Crystal  Symmetry  Case  Functional  Remark  Result
rhombohedral Ti3PtS8  R-3m  -  r2SCAN+D3(BJ)  -  effective mass of electrons 0.32 m₀
rhombohedral BaAl2ZrO6  R32  -  HSE06@PBE  -  calculated band gap E_g 4.98 eV
Ba2Au3Ge  Imm2  -  LDA  doubtful: it includes the strain energy of another functional's geometry  ΔE_f -0.68 eV/atom
tetragonal bismuth oxytelluride  I4/mmm  +4.5% [100]/[001] shear strain  PBEsol  -  average DOS within approximately ±0.2 eV of the Fermi level 0.055 states/eV per atom; elastic strain energy 4.083 meV/atom; shear component of the stress tensor 1.457 GPa